First-principles data

Q: What does rSCAN give for Ge4SSe2Te [R3m] (remark: doubtful: it includes the strain energy of another functional's geometry)?
A: The E_f is -0.12 eV/atom.

Task: estimate the PET-OMat-S+D3(BJ) (machine-learned potential) result for ZrSn2S3Se3 [P3m1].
Answer: E_f -0.82 eV/atom

Task: estimate the DFT (LDA) result for Ti4Ru4C3N [I4mm] (remark: doubtful: it includes the strain energy of another functional's geometry).
Answer: E_f -0.75 eV/atom

Task: estimate the DFT-HSE06 result for Mg3Pt2ZnGa3 [P-62m].
Answer: E_f -0.58 eV/atom

Task: estimate the AM05 result for Zr6Mn2FeRh3 [Cmmm].
Answer: E_f -0.49 eV/atom

Q: What does rVV10 give for PdNb2S4Te2 [C2/m]?
A: The E_f is -0.76 eV/atom.

Q: What does r2SCAN+D3(BJ) give for Li3NbSeTe3 [R3m] (remark: doubtful: it includes the strain energy of another functional's geometry)?
A: The E_f is -0.76 eV/atom.

Task: estimate the RPA@r2SCAN result for Ta2Co [I4/mcm].
Answer: E_f -0.19 eV/atom

Q: What does DFT-PBEsol give for Cd2SnGeAs4 [I-42m]?
A: The E_f is -0.03 eV/atom.

Task: estimate the N12 result for MoRh6Ga [P4/mmm].
Answer: E_f -0.35 eV/atom

Task: estimate the SevenNet-0 (machine-learned potential) result for Sr2LuSbO6 [C2/m].
Answer: E_f -2.77 eV/atom

Task: estimate the DFT-r2SCAN result for Mg4PdTl [I422].
Answer: E_f -0.21 eV/atom

Q: What does DFT-r2SCAN give for La3Y3Zn3AlIn2 [Imm2]?
A: The E_f is -0.45 eV/atom.

Task: estimate the SOGGA result for Ca2WO5 [C2/c] (remark: doubtful: it includes the strain energy of another functional's geometry).
Answer: E_f -2.72 eV/atom

Task: estimate the r2SCAN+rVV10 result for SnB2O3Br2 [P31m].
Answer: E_f -1.52 eV/atom

Q: What does DFT-PBEsol give for V2AuCu [P4/mmm]?
A: The E_f is 0.09 eV/atom.

Task: estimate the DFT-r2SCAN result for Ba3SeTe2 [P-3m1].
Answer: E_f -2.20 eV/atom

Task: estimate the DFT-r2SCAN result for Ca2P2O7 [C2/m].
Answer: E_f -3.03 eV/atom
Experiment gives Ca2P2O7 (phase not stated) a formation enthalpy of -3338.8 kJ/mol (single crystal, 298 K).

Task: estimate the DFT-PBEsol result for ScTiSnN [P6_3mc].
Answer: E_f -1.32 eV/atom

Q: What does DFT-PBEsol give for LaNi3Si [P4mm]?
A: The E_f is -0.54 eV/atom.

Task: estimate the r2SCAN+SOC result for PtCu [P4mm].
Answer: E_f -0.11 eV/atom

Q: What does TM give for D022 TaPt3?
A: The E_f is -0.70 eV/atom.

Task: estimate the MS0 result for HfSnS2Se2 [Imm2] (remark: doubtful: it includes the strain energy of another functional's geometry).
Answer: E_f -0.90 eV/atom

Task: estimate the RPA@r2SCAN result for WReS3Se [P3m1].
Answer: E_f -0.61 eV/atom

Task: estimate the DFT (LDA) result for Mo2Ru3Ni [P-6m2] (remark: doubtful: it includes the strain energy of another functional's geometry).
Answer: E_f 0.11 eV/atom

Task: estimate the DFT-HSE06 result for Ta2AuAl [Cmm2] (remark: doubtful: it includes the strain energy of another functional's geometry).
Answer: E_f -0.21 eV/atom

Task: estimate the DFT-HSE06 result for Ba2GaTaO6 [Fm-3m] (remark: doubtful: it includes the strain energy of another functional's geometry).
Answer: E_f -2.83 eV/atom

Q: What does SevenNet-0 (machine-learned potential) give for Sr2Ag2Se3 [C2/m]?
A: The E_f is -1.19 eV/atom.

Q: What does DFT-r2SCAN give for In3Sc2Os [P4/mmm]?
A: The E_f is -0.36 eV/atom.

Task: estimate the DFT-PBEsol result for TlMnF6 [R-3].
Answer: E_f -2.10 eV/atom

Task: estimate the r2SCAN+rVV10 result for BaPbF6 [R-3m].
Answer: E_f -2.99 eV/atom

Q: What does r2SCAN+SOC give for PtAsTe [Pmn21]?
A: The E_f is -0.34 eV/atom.